Li3BP2O8 (P-1) by r²SCAN → rigidity modulus 36.6 GPa, E-modulus 93.6 GPa, negative ratio of transverse to axial strain 0.28, ρ_calc 2.64 g/cm³, bulk modulus B 65.3 GPa, elastic anisotropy index Aᵁ 2.0 [expt.: density = 2.637 g/cm³ (triclinic, X-ray density)]
NaEuPO4 (Cmcm, #63) by r2SCAN+U → average on-site plus induced spin moment μ_s per Eu 6.99 μB
VMnCAs (P-3m1, #164) by r²SCAN → elastic constant C11 267 GPa, elastic constant C12 91.8 GPa, elastic constant C13 105 GPa, elastic constant C33 246 GPa, elastic constant C44 126 GPa, elastic constant C14 -6.1 GPa
La4Sb3O4 (Amm2) by r²SCAN → real dielectric function ε_1(633 nm) 8.6, imaginary part of the dielectric function at 633 nm 2.8